[PET-MAD-S 1.6 (machine-learned potential)] cubic perovskite sodium metatantalate (remark: without LO-TO splitting): highest Γ-point phonon frequency = 563 1/cm
[rev-vdW-DF2] trigonal ordered W₀.₅Mo₀.₅STe in P3m1, No. 156, uniaxial strain ε = -1.6% along [11̄00]: calculated minimum vertical band gap = 1.327 eV
[revTPSS] cubic MnCoTe in F4̄3m, No. 216: magnetic moment per atom = 1.33 μ_B/atom
[PET-MAD-S 1.6 (machine-learned potential)] La2Cl3Br3 in P-6: Voigt–Reuss–Hill shear modulus = 17.47 GPa, isotropic Young's modulus in the Voigt–Reuss–Hill (VRH) scheme = 44.61 GPa, elastic constant C11 = 46.12 GPa, elastic constant C12 = 18.56 GPa, elastic constant C13 = 28.61 GPa, elastic constant C33 = 67.76 GPa
[HSE06@PBE] α-ditin pyrophosphate, under biaxial strain of -1% in the (001) plane: calculated band gap = 4.16 eV
[GGA-PBEsol] orthorhombic VWO₅ in Amm2, No. 38: lattice constant a = 3.723 angstrom, b lattice parameter = 3.753 angstrom, cell length c = 12.47 angstrom, mass density = 6.002 g/cm³, ⟨dNN⟩ = 1.869 angstrom
[PET-OMat-S (machine-learned potential)] tetragonal CsCr₂P₂ in I4/mmm, No. 139: bulk modulus B0 = 28 GPa
[GGA-PBEsol] FePtNi in P3m1: volume = 12.6 Å³ per atom
[GGA-PBE] ordered In₀.₅Ga₀.₅Se, two-dimensional crystal (remark: doubtful): electron affinity (EA) = 4.42 eV
[GGA-PBEsol] β-AlCo: bulk modulus B0 = 194 GPa; vs observed: bulk modulus = 162 GPa (CsCl type)
[PBEsol+SOC] TaWMo2 in P2/m, +2% biaxial strain in the (001) plane, other dimensions held: density of states within about 0.2 eV of the Fermi energy = 0.427 states/eV per atom, average Fermi velocity = 6.778 10⁵ m/s
[GGA-PBE] RuTe2 in Pa-3, +2% biaxial strain in the (001) plane: E(ε) − E(0) = 14.56 meV atom⁻¹, half-trace of the in-plane stress tensor (compression negative) = 4.966 GPa